Compound & Space group & System & Functional & Remark & Result \\
\hline
beta-Si3N4 & No. 176 & P on the N site, on the N site with 3 Si neighbours at a mean 1.74 Å, net spin 1 μB at charge -1 and 0 μB at charge -2, in a metastable form at charge -2 & DFT-HSE06 & one charge is never the lowest (negative U); such values missed their lab check & E_rel (q = -1, from the q = -2 geometry) 1.90 eV; Huang–Rhys S of the final charge state -1 after a vertical transition at the geometry of charge state -2 39; ħω_eff, charge state q = -1, along the -1/-2 configuration coordinate 45 meV; E_rel (q = -2, from the q = -1 geometry) 1.42 eV; Huang–Rhys S of the final charge state -2 after a vertical transition at the geometry of charge state -1 26; ħω_eff, charge state q = -2, along the -1/-2 configuration coordinate 50 meV \\
gas-phase dissociation MgMe(OH) → MgMe + OH & - & - & ωB97M-V//ωB97X-D3(BJ) & not checked against measurements & BDE(0 K) 4.77 eV \\
bare (010) face of beta-Ga2O3 & - & surface O atom (bonded to 2 Ga, and to Si of the adsorbate; 0.2 Å above the adsorbate-free surface's top heavy atom) beside the adsorbed product of the step SiMe3(NMe2) → SiMe3* + NMe2*, coverage 0.73 per nm² & r2SCAN on r2SCAN+rVV10 geometries & the surface is metastable, as it has a lower form; the product may have lower forms & Bader atomic charge q(O) in the electronic ground state -1.46 e; Bader charge of O with the core hole (hole charge included) -0.88 e \\
ionizing electron–Cr(CO)3 collision in the gas phase that yields the Cr(CO)2 cation, a neutral CO fragment and 2 free electrons & - & - & CCSD(T)//ωB97X-D3(BJ) & not checked against measurements; a large triples correction; a ground state's spin is unsure & reaction threshold energy from thermochemistry at 0 K 6.66 eV \\
the transition state in the aqueous cleavage of the Si-H bond of Si(BH3⁻)(SiH3)(OH)-H (a cluster model of silicon with boron) by water & - & 3 further explicit waters, in pure water, direct path with no adduct; at this point: Si-O forms, Si-H breaks and 3 H transfers & ωB97M-V/SMD//B3LYP-D4 & - & WBI(Si–H_leaving) 0.28; central Si atomic charge (IAO) 1.06 e; IAO charge on the leaving H -0.42 e; Wiberg bond index (WBI) for the incipient Si–O bond 0.60 \\
CHCHO(ads) → CHCO(ads) + H(ads) on the Mo(111) surface & - & - & optB88-vdW//rev-vdW-DF2 & not checked against measurements & reaction energy with each species adsorbed separately -0.28 eV \\
short-circuited Pt(111)/Hf0.5Zr0.5O2(001)/Pt(111) capacitor with a polar Pca2_1 film & - & 8 cation planes thick, ordered alloy, fcc Pt strained to fit the film, abrupt single-domain model, polarization counted from cubic fluorite, at the interface that the polarization points toward & r2SCAN+rVV10 & not checked against measurements; the electrode is strained by up to 5.7%; an electrode reconstructed & interplanar distance from the film's interfacial cation layer to the nearest electrode plane 2.36 angstrom; buckling of the first electrode layer 0.08 angstrom; electrode Bader charge (half nearest the interface) -2.70 e/nm²; average Bader charge of the film's outermost O atoms -1.18 e; maximum O–cation rumpling at the film's termination (positive for O outward) 0.23 angstrom \\
monolayer H-MoSTe (S-Mo-Te from bottom to top) on monolayer MoSe2 with AbA BaB stacking & - & sites lettered from the bottom, anions in capitals, strained to a common lattice & r2SCAN+rVV10 & not checked against measurements & interlayer distance between facing atomic planes 3.162 angstrom; potential step (top vacuum minus bottom vacuum) 1452.0 mV; rigid-layer shear mode frequency 16.0 cm^-1; interlayer breathing frequency ω_LB in the rigid-layer model 30.7 cm^-1; 2D electron density lost by the bottom layer to the top layer 2.58 ×10¹² cm⁻² \\